First-principles data

According to r²SCAN, an H atom (neighbours Zn at 1.76 Å (which has 3 O), In at 1.89 Å (4 O); nearest O at 2.76 and 2.82 Å) at an O vacancy holding one H (charge +1; as H on metal; the missing O was bonded to 2 In, 1 Ga and 1 Zn; nearest metals In at 2.0 Å, Zn at 2.1 Å, Ga at 2.2 Å, In at 2.8 Å and Zn at 3.2 Å) in a-InGaZnO4 (remark: such values missed their lab check, which had only other elements; a learned potential made the glass) has a quadrupole coupling C_Q of ²H of 0.046 MHz and a field-gradient asymmetry η of 0.49.